tetragonal ordered CdTe0.5Se0.5 in P-4m2, tetragonal (-4.5% biaxial strain in (001), no Poisson relaxation) was studied in bond-order (force field), where its strain energy equals 39.24 meV atom⁻¹ and its average in-plane stress (σxx + σyy)/2 (tensile > 0) equals -5.027 GPa.
orthorhombic SnSi3C2Ge2 in Pmm2, orthorhombic (+2.4% biaxial strain in (100), no Poisson relaxation) was studied in PET-MAD-S 1.6 (machine-learned potential) (remark: doubtful: it relaxed to a cell whose proportions differ from the given one's by over 8%), where its strain energy equals 14.33 meV atom⁻¹ and its average in-plane stress (σxx + σyy)/2 (tensile > 0) equals 5.600 GPa.
Within PET-OMat-S (machine-learned potential), tetragonal Al9CuAg2 in P4/mmm, tetragonal (+2.4% biaxial strain in (001), no Poisson relaxation) is found to have a strain energy of 9.336 meV atom⁻¹ and an average in-plane stress (σxx + σyy)/2 (tensile > 0) of 3.702 GPa.
CdI2-type platinum diselenide ((0001) in-plane biaxial strain of -4.5%) was studied in rev-vdW-DF2 (remark: doubtful: it relaxed to a cell whose proportions differ from the given one's by over 8%), where its strain energy equals 43.81 meV atom⁻¹ and its average in-plane stress (σxx + σyy)/2 (tensile > 0) equals -6.954 GPa.
Within DFT (LDA), α-SnS in Pnma (-1.2% biaxial strain in the (100) plane) is found to have a strain energy of 2.142 meV atom⁻¹ and an average in-plane stress (σxx + σyy)/2 (tensile > 0) of -1.284 GPa.
orthorhombic Sc4YN5 in Immm, orthorhombic ((001) in-plane biaxial strain of +1.5%) was studied in DFT-PBE, where its strain energy equals 6.798 meV atom⁻¹ and its average in-plane stress (σxx + σyy)/2 (tensile > 0) equals 6.123 GPa.
Within PET-OMAD-S (machine-learned potential), MoP in P63/mmc (+1.5% uniaxial strain along [1-100]) is found to have a strain energy of 1.970 meV atom⁻¹ and a longitudinal stress in uniaxial tension (+) or compression (−) of 2.969 GPa.
Within SevenNet-0 (machine-learned potential), FeB-type titanium monoboride (shear strain of +4.5% between the [001] and [010] directions) is found to have a strain energy of 8.188 meV atom⁻¹ and a τ_shear of 5.492 GPa.
cubic ordered Mg0.75Zn0.25O in Pm-3m, cubic ((001) in-plane biaxial strain of +1.6%) was studied in DFT-PBE, where its strain energy equals 3.829 meV atom⁻¹ and its average in-plane stress (σxx + σyy)/2 (tensile > 0) equals 4.032 GPa.
Within DFT-r2SCAN, Cd2ZnTe3 in Imm2 (-0.75% uniaxial strain along [001]) is found to have a strain energy of 0.171 meV atom⁻¹ and a longitudinal stress in uniaxial tension (+) or compression (−) of -0.219 GPa.
Within PBEsol+D3(BJ), kesterite SnHgCu2Se4 ((001) in-plane biaxial strain of +1%) is found to have a strain energy of 0.715 meV atom⁻¹ and an average in-plane stress (σxx + σyy)/2 (tensile > 0) of 0.468 GPa.
Within rigid-ion Morse (force field), trigonal TiSi3O8 in P3m1, trigonal (+2.4% uniaxial deformation along [1-100], cell otherwise fixed) is found to have a strain energy of 5.781 meV atom⁻¹ and a longitudinal stress in uniaxial tension (+) or compression (−) of 4.135 GPa.
LaRe3Si2 in P6/mmm (+1% biaxial strain in the (0001) plane) was studied in PET-OMAD-S (machine-learned potential), where its strain energy equals 3.774 meV atom⁻¹ and its average in-plane stress (σxx + σyy)/2 (tensile > 0) equals 3.497 GPa.
Within DFT-PBE, Mg4AlNbO8 in I-4 (+3.38% shear strain between [001] and [100]) is found to have a strain energy of 2.495 meV atom⁻¹ and a τ_shear of 1.830 GPa.
tetragonal ordered Zr0.5Ti0.5N in P4/mmm, tetragonal (+2.4% biaxial strain in (001), no Poisson relaxation) was studied in MACE-MPA-0 (machine-learned potential), where its strain energy equals 22.99 meV atom⁻¹ and its average in-plane stress (σxx + σyy)/2 (tensile > 0) equals 13.02 GPa.
Within Stillinger-Weber (force field), HgTe in F-43m (+0.8% uniaxial strain along [001]) is found to have a strain energy of 0.201 meV atom⁻¹ and a longitudinal stress in uniaxial tension (+) or compression (−) of 0.240 GPa.